Computed values

Formula, System, Theory, Remark, Zn 2p BE shift vs. mean Zn BE of the defect-free film [eV]
amorphous InGaZnO4, "Zn atom (neighbours O at 1.86, 1.92 and 2.14 Å; H at 1.70 Å; nearest metal In at 2.97 Å; 1.7 Å from the defect) at an O vacancy holding one H (charge +1; as H on metal; the missing O was bonded to 1 In and 3 Zn; nearest metals Zn at 1.8 Å, Zn at 2.0 Å, In at 2.2 Å, Zn at 2.6 Å and Ga at 3.3 Å)", LAK ΔSCF on r2SCAN geometries, "not checked against measurements; a learned potential made the glass; without the cell's charged background, about 0.2 eV higher per unit of positive charge", 0.28